Simulation summary

According to r²SCAN, InB3N4 in P-43m has a cell parameter a of 4.012 angstrom, a crystallographic density D_x of 5.228 g/cm^3, a mean nearest-neighbour distance of 1.711 angstrom, a min. N–1NN distance of 1.674 angstrom and a first-shell N bond distance (max.) of 1.674 angstrom.

At the r²SCAN level, ordered Ba₀.₅Sr₀.₅F in No. 166 (under biaxial strain of +3% in the (0001) plane) shows a cell parameter a of 4.582 angstrom, a cell length c of 19.48 angstrom, a crystallographic density D_x of 3.698 g/cm^3, a mean nearest-neighbour distance of 2.506 angstrom, a min. Ba–1NN distance of 2.772 angstrom and a first-shell Ba bond distance (max.) of 2.772 angstrom.

According to r²SCAN, ZnHg₂SeTe₂ in No. 8 has a cell parameter a of 14.66 angstrom, a b of 4.444 angstrom, a cell length c of 6.295 angstrom, a crystallographic density D_x of 7.158 g/cm^3, a mean nearest-neighbour distance of 2.600 angstrom and an angle β between the conventional lattice vectors a and c of 115.1 °.

According to HSE06, ordered Zn₀.₇₅Cd₀.₂₅Te in No. 38 has a cell parameter a of 4.430 angstrom, a b of 10.67 angstrom, a cell length c of 10.90 angstrom, a crystallographic density D_x of 5.280 g/cm^3 and a mean nearest-neighbour distance of 2.676 angstrom.